{"compound": "ordered Mg₀.₅Cd₀.₅S", "space_group": "Cm, No. 8", "method": "r²SCAN", "average QTAIM atomic volume of Mg [Å3]": 6.4, "average QTAIM atomic volume of Cd [Å3]": 20.6, "average QTAIM atomic volume of S [Å3]": 34.5}
{"compound": "NaLa₂GaS₅", "space_group": "Cmc2₁, No. 36", "method": "r²SCAN", "La 5d PDOS per atom integrated over occupied states": 1.7, "La 4f PDOS per atom integrated over occupied states": 0.2, "barycentre of the filled part of the La 4f band referenced to the valence band edge Ev [eV]": -1.37, "Ga 4s PDOS per atom integrated over occupied states": 1.0, "barycentre of the filled part of the Ga 4s band referenced to the valence band edge Ev [eV]": -7.47, "Ga 4p PDOS per atom integrated over occupied states": 1.7}
{"compound": "TaWO₆", "space_group": "Fm3̄m, No. 225", "method": "r²SCAN", "second-order elastic constant C11 [GPa]": 571, "second-order elastic constant C12 [GPa]": 57.9, "second-order elastic constant C44 [GPa]": 52.0}
{"compound": "Pd₁₄PtIn", "space_group": "Amm2, No. 38", "method": "r²SCAN", "formation energy from the elements [eV atom⁻¹]": -0.11}